DFT results

amorphous In-Ga-Zn oxide (In:Ga:Zn = 2:1:3), O atom (bonded to 1 In and 4 Zn at 1.96 to 2.31 Å), defect-free, quenched sample 6 | r²SCAN with semicore states (remark: such values missed their lab check; a learned potential made the glass; the sign means little, as η is near 1) | ¹⁷O quadrupolar coupling constant C_Q -1.44 MHz
amorphous In-Ga-Zn oxide (In:Ga:Zn = 1:2:1), O atom (bonded to 2 Ga and 1 Zn; 3.70 Å from the defect) at interstitial H (charge +1; as a hydroxyl; nearest metals In at 2.6 Å, Zn at 2.7 Å, In at 2.8 Å, Zn at 2.9 Å and In at 3.0 Å) | r²SCAN (remark: such values missed their lab check; a learned potential made the glass) | ¹⁷O quadrupolar coupling constant C_Q 4.83 MHz | η (EFG) 0.61
a-InGaO (In:Ga = 2:1), O atom (bonded to 3 In and 1 Ga; 3.48 Å from the defect) at interstitial H (charge -1; as H on metal; nearest metals In at 1.8 Å, In at 2.0 Å, Ga at 2.7 Å, In at 3.5 Å and In at 3.6 Å) | r²SCAN (remark: such values missed their lab check; a learned potential made the glass; usually not the lowest form at this charge; includes a lasting rearrangement of the glass) | ¹⁷O quadrupolar coupling constant C_Q 3.03 MHz | η (EFG) 0.67
a-GaZnO (Ga:Zn = 2:1), O atom (bonded to 3 Zn; 3.44 Å from the defect) at interstitial H (charge -1; as a hydroxyl; nearest metals Ga at 2.3 Å, Zn at 2.5 Å, Ga at 2.7 Å, Zn at 2.8 Å and Ga at 2.9 Å) | LAK on r²SCAN geometries (remark: such values missed their lab check; a learned potential made the glass; metals trap two of the electrons) | ¹⁷O quadrupolar coupling constant C_Q 5.22 MHz
a-GaZnO (Ga:Zn = 1:5), O atom (bonded to 1 Ga and 3 Zn; 3.21 Å from the defect) at an O vacancy (charge +2; the missing O was bonded to 1 Ga and 2 Zn; nearest metals Zn at 2.0 Å, Zn at 2.7 Å, Ga at 2.7 Å, Zn at 2.8 Å and Zn at 3.0 Å) | LAK on r²SCAN geometries (remark: such values missed their lab check; a learned potential made the glass; includes a lasting rearrangement of the glass) | ¹⁷O quadrupolar coupling constant C_Q 3.68 MHz
a-GaZnO (Ga:Zn = 5:1), O atom (bonded to 3 Ga at 1.83 to 1.89 Å) (the higher in coupling of 2 such), defect-free, quenched sample 8 | r²SCAN with semicore states (remark: such values missed their lab check; a learned potential made the glass) | ¹⁷O quadrupolar coupling constant C_Q 6.62 MHz
a-InGaO (In:Ga = 3:1), O atom (bonded to 4 In; 3.66 Å from the defect) at interstitial H (charge -1; as a hydroxyl; nearest metals In at 2.5 Å, In at 2.6 Å, In at 2.8 Å, In at 3.0 Å and In at 3.3 Å) | r²SCAN (remark: such values missed their lab check; a learned potential made the glass; it may ionize in a larger cell; metals trap two of the electrons, and in HSE06 such forms are almost never as stable as charge +1) | ¹⁷O quadrupolar coupling constant C_Q 0.99 MHz | η (EFG) 0.75
amorphous multicomponent oxide with In, Ga and Zn cations in a mole ratio of 3:2:1, O atom (bonded to 2 In and 1 Ga; to 2 In, 1 Ga and 1 Zn without the defect; 3.67 Å from the defect) at interstitial H (charge +1; as a hydroxyl; nearest metals In at 2.4 Å, In at 2.6 Å, Ga at 3.0 Å, In at 3.1 Å and In at 3.3 Å) | r²SCAN (remark: such values missed their lab check; a learned potential made the glass) | ¹⁷O quadrupolar coupling constant C_Q -4.50 MHz | η (EFG) 0.47
a-GaZnO (Ga:Zn = 1:2), O atom (bonded to 1 Ga and 2 Zn; 2.86 Å from the defect) at an O vacancy (charge 0; the missing O was bonded to 1 Ga and 3 Zn; nearest metals Ga at 1.4 Å, Zn at 1.6 Å, Zn at 2.2 Å, Zn at 2.3 Å and Zn at 3.2 Å) | r²SCAN (remark: such values missed their lab check; a learned potential made the glass) | ¹⁷O quadrupolar coupling constant C_Q 3.23 MHz | η (EFG) 0.41
amorphous-phase Ga2O3, O atom (bonded to 3 Ga at 1.82 to 2.03 Å), defect-free, quenched sample 8 | LAK on r²SCAN geometries (remark: such values missed their lab check; a learned potential made the glass) | ¹⁷O quadrupolar coupling constant C_Q 4.56 MHz
a-InZnO (In:Zn = 2:1), O atom (bonded to 3 In and 1 Zn; 2.94 Å from the defect) at an O vacancy (charge 0; the missing O was bonded to 3 In and 1 Zn; nearest metals In at 2.0 Å, In at 2.1 Å, In at 2.5 Å, Zn at 2.8 Å and In at 3.0 Å) | HSE06 on r²SCAN geometries (remark: such values missed their lab check; a learned potential made the glass; it may ionize in a larger cell) | ¹⁷O quadrupolar coupling constant C_Q 2.50 MHz
a-GaZnO (Ga:Zn = 1:1), O atom (bonded to 1 Ga and 2 Zn at 1.80 to 1.94 Å), defect-free, quenched sample 6 | r²SCAN with semicore states (remark: such values missed their lab check; a learned potential made the glass; the sign means little, as η is near 1) | ¹⁷O quadrupolar coupling constant C_Q 3.93 MHz
amorphous In-Ga oxide (In:Ga = 1:5), O atom (bonded to 3 Ga; 3.70 Å from the defect) at interstitial H (charge -1; as H on metal; nearest metals Ga at 1.5 Å, In at 2.2 Å, Ga at 2.7 Å, Ga at 3.1 Å and Ga at 3.2 Å) | r²SCAN (remark: such values missed their lab check; a learned potential made the glass; usually not the lowest form at this charge) | ¹⁷O quadrupolar coupling constant C_Q 5.49 MHz | η (EFG) 0.80
amorphous In-Ga-Zn oxide (In:Ga:Zn = 5:1:6), O atom (bonded to 3 In and 1 Zn; 2.59 Å from the defect) at interstitial H (charge +1; as a hydroxyl; nearest metals Zn at 2.4 Å, Zn at 2.4 Å, In at 2.6 Å, Ga at 2.7 Å and In at 2.9 Å) | HSE06 on r²SCAN geometries (remark: such values missed their lab check; a learned potential made the glass) | ¹⁷O quadrupolar coupling constant C_Q 2.17 MHz
amorphous In-Ga oxide (In:Ga = 1:2), O atom (bonded to 1 In and 2 Ga; 3.46 Å from the defect) at an O vacancy holding one H (charge -1; as H on metal; the missing O was bonded to 3 Ga; nearest metals Ga at 1.9 Å, Ga at 2.1 Å, Ga at 2.4 Å, Ga at 2.7 Å and Ga at 3.4 Å) | LAK on r²SCAN geometries (remark: such values missed their lab check; a learned potential made the glass; it may ionize in a larger cell; metals trap two of the electrons, and in HSE06 such forms are almost never as stable as charge +1; the sign means little, as η is near 1) | ¹⁷O quadrupolar coupling constant C_Q -4.76 MHz
amorphous In-Ga-Zn oxide (In:Ga:Zn = 2:3:1), O atom (bonded to 3 In and 1 Ga; 2.33 Å from the defect) at an O vacancy (charge +2; the missing O was bonded to 4 In; nearest metals In at 2.2 Å, In at 2.4 Å, In at 2.6 Å, Ga at 2.7 Å and In at 2.8 Å) | r²SCAN (remark: such values missed their lab check; a learned potential made the glass) | ¹⁷O quadrupolar coupling constant C_Q 4.60 MHz | η (EFG) 0.62